- O3 adsorbed on Ir(211) precovered with 1.6 (Cp) per nm², 1.82 nm² cell: r2SCAN+rVV10//rev-vdW-DF2 (remark: the same calculation in rev-vdW-DF2 missed its lab check on clean surfaces; includes a transfer of charge that depends on the cell, and is probably overstated; an adsorbed state may be short-lived; only a state on top of the layer, and a chemisorbed one may have been missed; it may split as it lands) ΔE$_{ads}$ (negative for stable adsorption) -0.82 eV